Computed values

| crystal | system | theory | remark | result |
|---|---|---|---|---|
| bare β-Si3N4(0001) | C atom (in C9H24HfN3; bonded to 3 H, C and Hf) of the adsorbed product of the step Hf(NEtMe)4 → Hf(NEtMe)3* + NEtMe*, coverage 0.67 per nm² | PBEsol ΔSCF on r²SCAN+rVV10 geometries | not checked against measurements; the surface is metastable, as it has a lower form; the product may have lower forms | C 1s photoelectron peak shift on the binding-energy scale, taking C bonded to 3 H and one C in vapor-phase TEMAH as zero 1.42 eV |
| amorphous WO3 with 4.1 OH per nm² (a model of tungsten's native oxide) | reaction [C4H12NSi]H* + HfCl4 → [C4H12NSi]HfCl3* + HCl at a full inhibitor layer of bis(dimethylamino)dimethylsilane (bound by SiMe2(NMe2)2 + 2 H* → SiC4H13N* + C2H7N; 2.0 per nm²), 1.46 nm² cell, gas at 10 Pa | transition-state theory on optB88-vdW//r²SCAN+rVV10 | not checked against measurements; from a constrained structure, not a true saddle; one patch of a glass that a learned potential made; other bonds change too; the products lie above the transition state; the reference layer relaxed to a lower form; with estimated vibrations | Arrhenius activation energy of the reaction from the adsorbed state at 250 °C 1.05 eV; log10 k$_{fwd}$ (k$_{fwd}$ in s⁻¹, adsorbed reactant) at 250 °C 3.0; log10 of the reaction probability at 250 °C -4.5 |
| Al-terminated CsCl-type NiAl(100) under a thin melt-quenched Al2O3 layer | layer atom density 50 per nm², sample mean (N = 2), simulation cell area 131 Å² | r²SCAN | not checked against measurements; a learned potential made the layer | k∥-conserving fraction of electron reflection 0.35; electron interband reflection coefficient 0.11 |
| a-In-Zn-O (cation ratio In:Zn = 1:1) | O atom (of a hydroxyl; neighbours In at 2.15 Å (which has 6 O), In at 2.16 Å (5 O), In at 2.64 Å (6 O); H at 0.970 Å; 0.97 Å from the defect) at interstitial H (charge +1; as a hydroxyl; nearest metals In at 2.5 Å, In at 2.6 Å, In at 2.9 Å, In at 3.2 Å and Zn at 3.2 Å), broadening of 1 eV, energy axis shifted so the ZnO peak matches experiment | LAK with a full core hole on r²SCAN geometries | such values missed their lab check; a learned potential made the glass; includes a lasting rearrangement of the glass | O K-edge absorption onset at a cross section of 0.25 Mb 533.45 eV; center of mass of the O K-edge XAS spectrum between 528 and 548 eV 539.01 eV; energy of the 1st of 2 peaks in the oxygen K-edge X-ray absorption spectrum 535.6 eV; O K-edge NEXAFS peak energy (2nd peak out of 2) 541.8 eV |
| Pca2_1 Hf$_{0.5}$Zr$_{0.5}$O$_{2}$:(Y,Ti) with 6.25% Y and 3.12% Ti on the cation sublattice and 1.56% charge-compensating V_O on the O sublattice | cell and ions relaxed to zero stress, single Zr$_{15}$Hf$_{14}$Y$_{2}$TiO$_{63}$ SQS cell, single-domain state, 1 along the long axis, 3 along P measured from the fluorite phase | HSE | not checked against measurements | stiffness tensor element c$_{44}$ 83 GPa; stiffness tensor element c$_{55}$ 65 GPa; stiffness tensor element c$_{66}$ 113 GPa |
| gas-phase dissociation Rh(Me-amd) → Rh + Me-amd | Me-amd: N,N'-dimethylacetamidinato | PBE0-D3(BJ)//ωB97X-D3(BJ) | not checked against measurements; a ground state's spin is unsure; an atom's spin-orbit lowering may be too small | D_0 2.74 eV |
| bare RuAl(110) surface | C atom (in C2H5S; bonded to 2 H, C and S) of reacted EtSH (split into C2H5S (on Ru) and H (on Ru)), coverage = 1.00/nm2 | r²SCAN ΔSCF on r²SCAN+rVV10 geometries | not checked against measurements; other products may be lower | core-level C 1s binding-energy shift (relative to C bonded to 2 H, C and S in gaseous EtSH, after adding the adsorbate-free surface's work function) -2.29 eV; initial-state part of the C 1s shift (relative to C bonded to 2 H, C and S in gaseous EtSH, after adding the adsorbate-free surface's work function) 0.58 eV; final-state (screening) part of the C 1s shift (relative to C bonded to 2 H, C and S in gaseous EtSH, after adding the adsorbate-free surface's work function) -2.87 eV |
| amorphous In-Ga-Zn-O (In:Ga:Zn = 1:3:6) | O atom (neighbours Zn at 1.91 Å (which has 3 O), Zn at 1.96 Å (5 O), In at 2.08 Å (4 O); 2.77 Å from the defect) at an O vacancy (charge 0; the missing O was bonded to 1 In, 1 Ga and 2 Zn; nearest metals Ga at 1.7 Å, Zn at 1.7 Å, Zn at 1.9 Å, In at 2.8 Å and Ga at 3.5 Å) | LAK on r²SCAN geometries | such values missed their lab check; a learned potential made the glass | ¹⁷O quadrupolar coupling constant C_Q 5.37 MHz; EFG asymmetry parameter η 0.31 |
| aqueous cleavage of the Si-O bond of Si(OH)3-OAl(OH)3⁻ (a cluster model of a silicate of Al) by acid hydrolysis with H3O⁺ | associative attack at 1 molar etchant, with 3 more water molecules included explicitly | ωB97M-V/SMD//B3LYP-D4 | this method missed its lab check; the change with temperature is unreliable; the metal has fewer neighbors than in many solids, so may react far more easily than its film; the metal may hold too few waters; forms with a further bridge, which can be much lower, were left out | ΔG‡ at 80 °C (maximum rise in G from the reactants or any prior minimum) 87.3 kJ/mol; decadic logarithm of the Eyring–Polanyi rate per bond in s⁻¹ at 80 °C with etchant at 1 mol dm⁻³ 0.0; ΔG‡ at 160 °C (maximum rise in G from the reactants or any prior minimum) 96.8 kJ/mol; decadic logarithm of the Eyring–Polanyi rate per bond in s⁻¹ at 160 °C with etchant at 1 mol dm⁻³ 1.3 |
| clean Si(001)-(2×1) surface | reaction Si3H8(g) → SiH(SiH3)2* + H* (dissociative adsorption) at the two atoms of one dimer (bare Si and bare Si), 2.36 nm² simulation cell | HSE06-D3(BJ)//r²SCAN+rVV10 | r2SCAN+rVV10 missed its lab check on barriers | surface reaction barrier from the adsorbed reactant, E$_{act}$ 0.35 eV; E$_{TS}$ relative to separated reactants -0.69 eV; backward reaction barrier 2.23 eV; energetic span of the reaction path (largest rise from any state to a later one) 0.35 eV |
| Cu$_{2}$O(100) with 5.6 bridging OH per 100 Å² (model for the native oxide on copper) | reaction O-H* + Mo(cht)(CO)3 → O-Mo(CO)3(cht·H)* (Mo(cht)(CO)3 = tricarbonyl(cycloheptatriene)molybdenum), 1.43 nm² periodic slab model | optB88-vdW//r²SCAN+rVV10 | r2SCAN+rVV10 missed its lab check on barriers; a higher saddle may lie on the way | E$_{TS}$ − E$_{IS}$, with the adsorbed state as initial state (IS) 0.80 eV; E$_{TS}$ relative to the separated reactants -0.19 eV |
| bare TiN(100) | reaction Ru(dmbd)(CO)3 → Ru(dmbd)(CO)2* + CO* (Ru(dmbd)(CO)3 = tricarbonyl(2,3-dimethylbutadiene)ruthenium) at a full inhibitor layer of butanal (bound by butanal → C4H7O* + ½ H2; 5.6 per nm²), 1.78 nm² cell | rev-vdW-DF2//r²SCAN+rVV10 | not checked against measurements; the inhibitors move aside, over an unknown barrier | reaction energy from the separated reactants to the adsorbed products 2.35 eV |